First-principles data

HSE06 (partly with r2SCAN force constants) + T-matrix and Boltzmann transport run on indium gallium zinc oxide [R3m], tantalum substitutional on indium (Ta_In), ordered model, charge +2, no free-carrier scattering, 1e20 defects/cm³, averaged over directions (remark: the same calculation in r2SCAN missed its lab check on dopants that give free carriers; the defect's scattering is probably a little low; the real, disordered material conducts heat much less well; probably a little high, from the phonon mesh) finished: Δ(1/κ) at 300 K = 11 m K/kW
PBEsol (partly with r2SCAN force constants) + T-matrix and Boltzmann transport run on beta-silicon nitride, platinum at an interstitial site (Ptᵢ), neutral, 1e20 defects/cm³, averaged over directions (remark: the same calculation in r2SCAN missed its lab check; may not be converged in the phonon mesh; the change in the bonds probably reaches beyond the atoms calculated; this method makes the pure crystal's conductivity far too high) finished: Δ(1/κ) at 300 K = 6.2 m K/kW
HSE06 (partly with r2SCAN force constants) + T-matrix and Boltzmann transport run on monoclinic ZrO2 [P21/c], B on Zr's site, charge -1, B relaxed off the site, like an interstitial beside a vacancy, no free-carrier scattering, 1e20 defects/cm³, averaged over directions (remark: the same calculation in r2SCAN missed its lab check on dopants that give free carriers; the defect's scattering is probably a little low; the host's anharmonic force constants fit less well than usual) finished: Δ(1/κ) at 300 K = 26 m K/kW